VReSe3S, 2D form / PBE (remark: doubtful) / ionization potential 5.02 eV
BiTeCl (space group P63mc), sheet, 1 layer / r2SCAN (remark: doubtful) / ionization potential 6.11 eV
ordered Mg0.25Zn0.75O (space group R3m), (11-20) surface plane, d_slab = 4.8 Å / PBE / ionization potential 5.63 eV
ordered Mg0.5Zn0.5Se (space group R3m), (11-20) surface plane, d_slab = 12.4 Å / r2SCAN / ionization potential 6.19 eV
trirutile MgTa2O6, (001) surface plane, d_slab = 13.8 Å / PBE0@PBE / ionization potential 9.12 eV
ScSbSeTe2 (space group R3m), 2D form, 1-layer-thick film / PBE+D3(BJ) (remark: doubtful) / ionization potential 4.25 eV
GeBi2Te4, sheet, under +1% of biaxial strain in its plane / PBEsol (remark: doubtful) / ionization potential 5.27 eV
chalcopyrite CuInS2, (110) surface plane, d_slab = 5.9 Å / PBEsol / ionization potential 5.11 eV; vs experimental value: CuInS2 (I-42d): ionisation energy 5.05 eV
Mg2Fe2Cl2I5Br, 2D form / HSE06 / ionization potential 6.48 eV
NiSO (space group R3m), 2D form, 1-layer-thick film / PBE+D2 (remark: doubtful) / ionization potential 5.53 eV
wurtzite SnC (space group P63mc), (10-10) surface, 15.4 Å film, hydrogen-capped / r2SCAN / ionization potential 4.59 eV
ordered W0.5Mo0.5Se2 (space group Pm), 2D form, 1-layer-thick film / HSE06@PBE / ionization potential 5.34 eV